Calculated properties

Hf2O8SiSn in No. 119, (001) plane strained biaxially by +1.5%
functional: PBE
energy relative to the unstrained structure: 5.115 meV atom⁻¹
avg. in-plane stress (+ = tension): 4.642 GPa

S2Se6Ta3W in No. 156
functional: rVV10
calculated density: 8.014 g/cm3
average nearest-neighbor distance: 2.575 angstrom
lattice constant a: 3.426 angstrom
lattice parameter c: 25.79 angstrom
mean bond length between the Ta site and its 6 nearest neighbours: 2.601 angstrom

As2BeCe2Te in No. 187, under 4.5 GPa
functional: PBEsol
volume change: -8.549 %

zinc-blende Si0.5Ge0.5
functional: PBEsol
Hill shear modulus: 57.18 GPa
Young's modulus (Voigt–Reuss–Hill average): 138.8 GPa
ΔE (vs. Cm phase): -8.78 meV atom⁻¹